amorphous SiO2 surface carrying 4.1 × 10¹⁴ OH/cm², band of the rock of CH3 bonded to C (mixed with the rock of CH3 bonded to N; one mode per cell) at the reacting site after the step (O)2Hf(NEtMe)2* + H2O → (O)2Hf(NEtMe)(OH)* + HNEtMe (earlier: Hf(NEtMe)4 binds at O-H and loses NEtMe as HNEtMe, then the grafted group loses NEtMe as HNEtMe to another O-H), 1.5 nm² surface cell
functional: DFT (PBEsol)
remark: not checked against measurements; one small patch, and a learned potential made the glass; the product may have lower forms
infrared intensity (per cell, field normal to the surface): 0.7 km/mol

pristine Ru(0001) slab, band of the skeletal bend at C bonded to O and Ru (mixed with the skeletal bend at Ru bonded to C and 9 Ru; 2 modes per cell) at the reacting site after the step W(CO)6 → W(CO)5* + CO*, 1.0 nm² surface cell
functional: r2SCAN+rVV10
remark: not checked against measurements; the product may have lower forms
infrared intensity (per cell, field normal to the surface): 0.3 km/mol

Si(100)-(2×1), with one H on each dimer atom, band of the antisymmetric C-H stretch of CH3 bonded to O (6 modes per cell) at the reacting site after the step Si-H* + Hf(OMe)4 → Si-Hf(OMe)3* + MeOH, 1.2 nm² cell
functional: rev-vdW-DF2
remark: not checked against measurements; the product may have lower forms
infrared intensity (per cell, field normal to the surface): 54 km/mol

hydroxylated monoclinic HfO2(001), with 7.6 bridging OH per nm², band of the O-H stretch of weakly hydrogen-bonded OH bonded to two Hf (one mode per cell) at the reacting site before the step O-H* + (O)2HfCl2* → (O)3HfCl* + HCl (earlier: HfCl4 binds at O-H and loses Cl as HCl, then the grafted group loses Cl as HCl to another O-H; one surface proton had also moved), 1.1 nm² cell
functional: DFT (PBEsol)
remark: not checked against measurements
infrared intensity (per cell, field normal to the surface): 37 km/mol

pristine Mo(110) slab, band of the wag of H bonded to Mo and Si (one mode per cell) at the reacting site before the step Cl* + SiH3* → SiH3Cl (earlier: SiH3Cl dissociates at its bond to Cl), 1.1 nm² surface cell
functional: r2SCAN+rVV10
remark: not checked against measurements
infrared intensity (per cell, field normal to the surface): 0.1 km/mol

β-Si3N4(0001) with surface densities of 6.0 nm⁻² for NH2 and 6.0 nm⁻² for NH, band of the scissor of NH2 bonded to Hf and Si (one mode per cell) at the reacting site before the step N-Hf(NH2)(NMe2)2* + NH3 → N-Hf(NH2)2(NMe2)* + HNMe2 (earlier: Hf(NMe2)4 binds at N-H and loses NMe2 as HNMe2, then NH3 replaces the grafted group's NMe2 with NH2, releasing HNMe2), 1.5 nm² surface cell
functional: DFT (PBEsol)
remark: not checked against measurements
infrared intensity (per cell, field normal to the surface): 4.2 km/mol

fluorinated α-Al2O3(1-102), with 8.2 terminal F and 8.2 bridging F per nm², band of the Al-F stretch of F bonded to Al (the higher in wavenumber of 2 such; one mode per cell), 1.2 nm² surface cell
functional: DFT (PBEsol)
remark: not checked against measurements
infrared intensity (per cell, field normal to the surface): 530 km/mol

amorphous InGaZnO4 surface carrying 6.9 × 10¹⁴ OH/cm², band of the rock of CH3 bonded to Si (the lower in wavenumber of 2 such; one mode per cell) at the reacting site after the step O-H* + O-SiMe2(NMe2)* → (O)2SiMe2* + HNMe2 (earlier: SiMe2(NMe2)2 binds at O-H and loses NMe2 as HNMe2), 1.2 nm² surface cell
functional: r2SCAN+rVV10
remark: not checked against measurements; one small patch, and a learned potential made the glass; the product may have lower forms
infrared intensity (per cell, field normal to the surface): 1.8 km/mol